uncovered (0001) face of cobalt, C atom (in C11H10Co2O5; bonded to 2 C and 2 Co) of the adsorbed product of the step CCTBA → CO* + C11H10Co2O5* (CCTBA dissociates at its Co-C bond), at a coverage of 1.19/nm² by r2SCAN+rVV10 (remark: the product may have lower forms) -> smallest bonded C–C distance 1.32 Å, largest bond length d(C–C) 1.50 Å, d_min(C–Co) 1.90 Å, maximum bond distance r_max(C–Co) 2.20 Å, Δz above the uppermost heavy atom of the adsorbate-free surface 3.4 Å
bare Si(111), with adatoms and rest atoms (2×2), C atom (bonded to 2 C and O) of intact adsorbed acetylacetone (enol), coverage 0.65 per nm² by r2SCAN+rVV10 (remark: the real surface's full reconstruction is left out; at best metastable, as a reacted form is lower) -> smallest bonded C–C distance 1.34 Å, largest bond length d(C–C) 1.49 Å, bond length d(C-O) 1.39 Å, Δz above the uppermost heavy atom of the adsorbate-free surface 1.8 Å